Simulation summary

formula  space group  case  method  Bader charge on Pt for defect charge state q = -3 [e]
hexagonal La2O3  P-3m1  Pt on La's site  r²SCAN  -0.15